Nb5Cu in P4/mmm was studied in DFT (r2SCAN), where its lattice constant a equals 3.330 Å, its lattice constant c equals 9.183 Å, its density equals 8.613 g/cm³, its mean distance to the nearest neighbour equals 2.789 Å and its shortest distance between two atoms equals 2.741 Å.